Computed values

Calculations on Rb3CeBi2S6 (C2/m) with r2SCAN+rVV10 yield a magnitude of the Ce spin magnetic moment with spin-orbit coupling of 0.99 μ_B and a total spin magnetic moment with spin-orbit coupling of 0.99 μB per formula unit.
Calculations on K2U2TiSe6 (C2/m, no. 12) with r2SCAN+rVV10 yield a magnetization of 0.21 T and a spin polarization at the Fermi level of 100 %.